formula	symmetry	functional	result
RuPdAs	F-43m, cubic	GGA-PBEsol	volume 15.5 Å³/atom
Fr2TlInBr6	Fm-3m	PET-MAD-S 1.6+D3(BJ) (machine-learned potential)	shear modulus (Hill average) 6.85 GPa; Young's modulus (Hill average) 18.49 GPa; elastic constant C11 47.23 GPa; elastic constant C12 7.38 GPa; elastic constant C44 2.69 GPa; Poisson's ratio (Hill average) 0.351